When Cs3Hf12N16 (space group P-6) is calculated with r2SCAN+rVV10, the E_f is -1.70 eV atom⁻¹. We ran r²SCAN on kyanite (Al2SiO5) and found that its E_f is -3.21 eV atom⁻¹. As measured, it has a formation enthalpy of -2596 kJ/mol, or -3.3632 eV/atom (kyanite, 298 K, adjusted within uncertainties for consistency among polymorphs, calorimetry and phase equilibria). We ran r2SCAN+rVV10 on BiRhO (space group P4/nmm) and found that its E_f is -0.28 eV atom⁻¹. When Hf2Se3 (space group P6_3/mmc) is calculated with r2SCAN+rVV10, the E_f is -1.37 eV atom⁻¹. When Zr19TiSnSb12N3 (space group P312) is calculated with GGA-PBEsol, the E_f is -0.95 eV atom⁻¹. We ran r²SCAN on thulium hafnate (Tm2Hf2O7) (space group Ama2) and found that its E_f is -3.88 eV atom⁻¹. When Ga8Al7Ge2SiAs14 (space group Fmm2) is calculated with r²SCAN, the E_f is -0.44 eV atom⁻¹. When MoPd2 (space group P6_3/mmc) is calculated with r²SCAN, the E_f is -0.02 eV atom⁻¹.